Q: What does r2SCAN+rVV10 give for a T-phase (P42/nmc) Hf$_{0.5}$Zr$_{0.5}$O$_{2}$ (101) film with 3 layers of metal ions and vacuum on both sides (indexing cell 3.6 × 3.6 × 5.2 Å, alternate-plane Hf/Zr order, substitution per face: 4 × (2 F for one O) per 45 Å²) (remark: not checked against measurements; the film left that phase as it relaxed, and what it became depends on the search; the phase may yet survive in DFT)?
A: The layer-averaged bond length for cation layer 1 (layer 1 at the face with the higher vacuum level) is 2.103 angstrom, the layer-averaged bond length for cation layer 2 (layer 1 at the face with the higher vacuum level) is 2.119 angstrom and the layer-averaged bond length for cation layer 3 (layer 1 at the face with the higher vacuum level) is 2.106 angstrom.

Task: estimate the LAK on r2SCAN geometries result for a Zn atom (bonded to 4 O; 2.73 Å from the defect) at interstitial H (charge +1; as a hydroxyl; nearest metals In at 2.6 Å, Zn at 2.7 Å, Zn at 2.7 Å, Zn at 2.7 Å and Ga at 3.3 Å) in low-density a-InGaZnO$_{4}$ model with ρ = 5.24 g·cm⁻³ (remark: such values missed their lab check; a learned potential made the glass).
Answer: ⁶⁷Zn C_Q 33.0 MHz

Q: What does r2SCAN+rVV10//rev-vdW-DF2 give for the elementary step Ru(cyclo[C(CHCH$_{3}$)CHCHCHCH])* → Ru* + cyclo[C(CHCH$_{3}$)CHCHCHCH]* over RuAl(100) with Al termination (remark: the same calculation in rev-vdW-DF2 missed its lab check; DFT didn't follow the whole path; the saddle is mainly another motion than the bond's breaking)?
A: The transition-state energy relative to the adsorbed reactant is 1.31 eV.

Task: estimate the scalar-relativistic r2SCAN result for an isolated pair of neutral Sc and Bi atoms (lowest electronic state found, the interaction energy over the bare nuclei's repulsion) (remark: not checked against measurements; lacks spin-orbit coupling, which matters here).
Answer: interatomic screening function at 1.1 Å separation 0.00596, interatomic screening function at 1.2 Å separation 0.00444, interatomic screening function at 1.3 Å separation 0.00329, interatomic screening function at 1.4 Å separation 0.00240, interatomic screening function at 1.5 Å separation 0.00174 and interatomic screening function at 1.6 Å separation 0.00125

Q: What does ωB97M-V//ωB97X-D3(BJ) give for the gas-phase dissociative ionization e⁻ + POF2 → POF⁺ + F + 2 e⁻ (remark: not checked against measurements)?
A: The thermochemical onset at 0 K is 15.02 eV.

Task: estimate the HSE06 on r2SCAN geometries result for a Zn atom (bonded to 4 O at 1.90 to 1.99 Å) in a-In-Zn-O (cation ratio In:Zn = 1:2) (defect-free, melt-quenched sample 1) (remark: such values missed their lab check; a learned potential made the glass).
Answer: ⁶⁷Zn C_Q -19.0 MHz

Q: What does ωB97M-V without VV10//ωB97X-D3(BJ) give for gaseous La(OH)3 (name: trihydroxolanthanum)?
A: The magnitude of the dipole moment is 1.18 D.

Task: estimate the r2SCAN-D4//ωB97X-D3(BJ) result for the gas-phase ion-pair formation e⁻ + SnH2(OMe2) → SnH2⁻ + Me2O⁺ + e⁻ (remark: not checked against measurements).
Answer: thermochemical onset at 0 K 8.81 eV

Task: estimate the B2GP-PLYP-D3(BJ)//ωB97X-D3(BJ) result for the gas-phase dissociative electron attachment e⁻ + TaEtCl4 → TaEtCl3⁻ + Cl (remark: not checked against measurements; a ground state's spin is unsure).
Answer: thermochemical onset at 0 K 2.68 eV

Task: estimate the DD-PBE0 on HSE06 geometries result for a vacancy of Si next to interstitial H in zinc-blende SiGe (space group F-43m) (an ordered alloy, charge -2, spin 1/2, about Cs symmetry, nucleus: Ge with 3 Si at 2.41 to 2.47 Å and 1 H at 2.69 Å, with the most spin, mean of 2 alike).
Answer: net unpaired spin inside the atomic Voronoi polyhedron 0.175 electrons

Task: estimate the DD-r2SCAN result for Cl on C's site next to interstitial F in 4H-SiC (space group P63mc) (in its lowest form at each charge) (remark: not checked against measurements).
Answer: charge-state +2 relaxation volume, Fermi level pinned to the valence band edge 17.4 Å³, defect relaxation volume in charge state +2 at E$_{F}$ = E$_{CBM}$ 18.4 Å³, formation energy shift per percent of tensile biaxial (001) strain, q = +2, at E$_{F}$ = E$_{V}$ -539 meV/%, lowest slope of formation energy vs. tensile strain among defect orientations, uniaxial stress along [100], charge +2, Fermi level at the valence band maximum -235 meV/% and maximum strain derivative of the defect formation energy over orientations, uniaxial tension along [100], charge state +2, Fermi level at the VBM -174 meV/%

Q: What does r2SCAN+rVV10 give for the tetragonal (P42/nmc) phase of Hf$_{0.5}$Zr$_{0.5}$O$_{2}$ doped with Co on 9.38% of cation sites, with 4.69% of the O sites vacant for charge compensation (no applied stress, one SQS realization with cell contents Zr$_{15}$Hf$_{14}$Co$_{3}$O$_{61}$)?
A: The average QTAIM atomic charge of Co is 1.36 e, the average QTAIM atomic charge of Hf is 2.73 e, the average QTAIM atomic charge of Zr is 2.69 e and the average QTAIM atomic charge of O is -1.35 e.

Task: estimate the r2SCAN+rVV10//rev-vdW-DF2 result for the reaction Ir(Me-amd)* + O* → Ir* + CH3NC(CH3)(O)NCH3* on Ir(111) (Me-amd: N,N'-dimethylacetamidinate) (remark: this method puts whole depositions too far uphill).
Answer: ΔE$_{r}$ (each adsorbed species calculated separately) 1.21 eV

Task: estimate the DD-PBE0 on HSE06 geometries result for interstitial Al in α-Al2O3 (space group R-3c) (charge -2, spin 1/2, about C3 symmetry, nucleus: Al with 3 O at 1.80 Å and 1 Al at 2.25 Å, part of the defect, 2.42 Å from the atom with the most spin) (remark: the state is in doubt; the isotropic part lacks core polarization).
Answer: ²⁷Al Fermi contact coupling A$_{iso}$ 428 MHz and axial hyperfine coupling constant b of ²⁷Al with A∥ = a + 2b 43.4 MHz

Task: estimate the r2SCAN-D4//PBE0-D3(BJ) result for the gas-phase reaction NiBr → Ni + Br (remark: a ground state's spin is unsure).
Answer: bond dissociation enthalpy (BDE) at 298 K 323.4 kJ mol⁻¹

Task: estimate the B3LYP-D4/C-PCM result for the third transition state in the aqueous cleavage of the Si-O bond of Si(OSiH3)3-OH (a cluster model of SiO2) by two HF (3 further explicit waters, etchant at 1 mol/L, its parts already together, associative path; at this point: Si-O breaks).
Answer: Si-O bond distance (bond to the leaving group) 2.283 angstrom and imaginary frequency (absolute value) 114 1/cm

Task: estimate the HISS result for O vacancy decorated with 2 H atoms near the amorphous Al$_{2}$O$_{3}$/amorphous InGaZnO$_{4}$ interface (6.4 Å into the a-InGaZnO$_{4}$ from interface 1) (remark: one site in one model; the glass itself may hold the carrier; the passivant doesn't stay bonded at the defect; includes a wider rearrangement of the stack; its depth differs with its charge; the same calculation in HSE06 missed its lab check).
Answer: E(+4/+2) − E$_{V}$, with E$_{V}$ of amorphous InGaZnO$_{4}$ 2.88 eV

Task: estimate the PBEsol ΔSCF on r2SCAN+rVV10 geometries result for an F atom (bonded to Mo; F-Mo 1.84 Å; one of 2 alike) of intact adsorbed MoF6 on Mo(110) surface with a 1/2 ML (2×1) oxygen overlayer in threefold sites (at a coverage of 0.89/nm²) (remark: not checked against measurements; partly dissociated, with a bond stretched by over 18%; at best metastable, as a reacted form is lower; a bond of the surface opens).
Answer: F 1s XPS chemical shift referenced to F bonded to Mo in the free MoF$_{6}$ molecule after addition of the adsorbate-free surface's work function -4.04 eV

Q: What does PBE0-D3(BJ)//ωB97X-D3(BJ) give for gaseous GaCl3(AsH3) (name: (arsine)trichlorogallium) (remark: not checked against measurements; DFT may falsely share the charge between the ion's pieces)?
A: The first adiabatic ionization energy (cation fragmented but still loosely held together) is 9.55 eV.

Task: estimate the RPBE//rev-vdW-DF2 result for the reaction WH2Cp2* → WH2(Cp)* + (Cp)* on W(110) (remark: the barrier may be too low, as DFT didn't follow the whole path; the barrier may be far too high, as the path may not begin at the reactant's lowest pose; it probably has a faster way to split).
Answer: transition-state energy relative to the adsorbed reactant 0.40 eV and energy of the activated complex relative to the reactant in the gas phase -2.42 eV

Q: What does r2SCAN ΔSCF on r2SCAN+rVV10 geometries give for a surface Hf atom (bonded to 6 O, and to N of the adsorbate; 1.5 Å below the adsorbate-free surface's top heavy atom) beside intact adsorbed NEt3 on OH-terminated m-HfO$_{2}$($\bar{1}$11) (terminal OH: 2.3 nm⁻², bridging OH: 2.3 nm⁻²) (at a coverage of 0.76/nm²) (remark: its lab check passed, but had no case like this; its calibration, in a metal, may not carry over; less sure for a transition metal in a compound)?
A: The hafnium 4f7/2 ionisation energy referred to the adsorbate-free surface's vacuum level after calibration against a single measured line is 21.55 eV.

Q: What does RPBE give for Cl_Ni at the Σ5 (210)[001] STGB of CsCl-type NiAl (solute coverage of one atom per 0.73 nm²) (remark: not checked against measurements)?
A: The impurity segregation energy at the most favourable site with respect to a substitutional lattice site in bulk NiAl (negative = exothermic) is -1.19 eV.

Task: estimate the PBE0-D3(BJ)//ωB97X-D3(BJ) result for gaseous Ag(NH3) (name: amminesilver) (remark: not checked against measurements).
Answer: ionisation energy (vertical) 6.07 eV, adiabatic IE 5.91 eV, vertical electron affinity 0.51 eV, adiabatic electron affinity (optimised anion fragmented but still loosely held together) 1.12 eV and negative-ion vertical detachment energy (ion made up of loosely held fragments) 1.34 eV

Task: estimate the HSE06 on r2SCAN geometries result for an O atom (bonded to 1 In and 2 Ga; 3.71 Å from the defect) at interstitial H (charge -1; as a hydroxyl; nearest metals Zn at 2.3 Å, Ga at 2.5 Å, Zn at 2.6 Å, In at 2.8 Å and Zn at 2.9 Å) in amorphous In-Ga-Zn-O (In:Ga:Zn = 4:2:3) (remark: such values missed their lab check; a learned potential made the glass; it may ionize in a larger cell; metals trap two of the electrons, and in HSE06 such forms are almost never as stable as charge +1; includes a lasting rearrangement of the glass).
Answer: NQCC C_Q for ¹⁷O 4.80 MHz

Q: What does DFT (r2SCAN) give for a Ga DB (As_2O back-bonded) near Al$_{2}$O$_{3}$/In$_{0.5}$Ga$_{0.5}$As(001) with cation termination (0.5 Å into the In0.5Ga0.5As from interface 2, the lower cation-terminated (001) face of In0.5Ga0.5As against Al2O3, total charge 0, reaction: Ga• + H2 → Ga-H + H) (remark: one path at one site in one model; the released atom ends up bonded, not free; the end is hardly a minimum; only H's modes are counted; not checked against measurements)?
A: The change in forward barrier height due to zero-point energy, for hydrogen is -0.091 eV, the zero-point correction to the forward migration or reaction barrier for ²H is -0.065 eV, the zero-point energy correction to the reverse barrier for hydrogen is -0.055 eV, the zero-point shift of the backward barrier, ²H is -0.039 eV, the reaction ZPE change, products minus reactants, with ¹H is -0.036 eV and the ΔZPE of reaction for D is -0.026 eV.

Q: What does DFT-PBEsol give for the band of the antisymmetric Hf-Cl stretch of Cl bonded to Hf (the higher in wavenumber of 2 such; one mode per cell) at the reacting site after the step Hf-O-H* + HfCl4 → Hf-O-HfCl3* + HCl (earlier: HfCl4 binds at O-H and loses Cl as HCl, then H2O replaces the grafted group's Cl with OH, releasing HCl (three times)) on Q³ α-cristobalite SiO$_{2}$(101) surface (4.9 SiOH nm⁻²) (1.6 nm² surface cell) (remark: the product may have lower forms)?
A: The mean length of the bonds involved in the stretch is 2.318 angstrom.

Task: estimate the r2SCAN+rVV10 result for Pt(MeCp)Me3 adsorbed on Ru(0001), with a full layer of H in fcc hollows (intact molecule, surface coverage 0.99 nm^-2).
Answer: distortion energy of the surface on adsorption 0.00 eV, adsorbate distortion energy 0.01 eV, interaction energy of the deformed adsorbate and surface -0.74 eV and nonlocal correlation contribution to the adsorption energy (dispersion) -0.55 eV

Task: estimate the HSE06 on r2SCAN+rVV10 geometries result for Si-substituted ZrO$_{2}$ (monoclinic, P21/c) with a Si cation fraction of 12.5% (no applied stress, one SQS realization with cell contents Zr$_{28}$Si$_{4}$O$_{64}$) (remark: not checked against measurements; the monoclinic phase is strongly distorted; a more distorted form of the stress-free monoclinic phase is lower).
Answer: calculated energy gap (counting any defect levels) 5.51 eV

Q: What does optB88-vdW//rev-vdW-DF2 give for the surface reaction SiOCH$_{3}$* → CH$_{3}$O* + Si* on the Si-terminated NbSi$_{2}$(10$\bar{1}$2) surface (remark: the same calculation in rev-vdW-DF2 missed its lab check)?
A: The transition-state energy relative to the adsorbed reactant is 0.86 eV.

Task: estimate the r2SCAN+rVV10 result for polar orthorhombic (Pca21) Hf0.5Zr0.5O2 with Ti on 6.25% of the cation sites ((001) film at -1% biaxial strain, one quasi-random Hf15Zr15Ti2O64 cell, single domain, axis 1 the long one and 3 along the polarization as counted from fluorite) (remark: not checked against measurements).
Answer: piezoelectric strain coefficient d$_{33}$,f of a clamped thin film, normal to the film plane -3.24 pm/V

Task: estimate the ωB97M-V/C-PCM//B3LYP-D4 with no outer waters and a literature proton hydration energy result for the aqueous half-reaction [Fe(NH2OH)(H2O)5]³⁺ + e⁻ ⇌ [Fe(NH2OH)(H2O)5]²⁺ (ligand, in any protonation state: hydroxylamine) (remark: the same calculation in ωB97M-V/SMD missed its lab check).
Answer: E°_red (vs. SHE) 2.00 V

Task: estimate the B2GP-PLYP-D3(BJ)//ωB97X-D3(BJ) result for gaseous TiClBr (name: bromochlorotitanium).
Answer: ionisation energy (vertical) 8.35 eV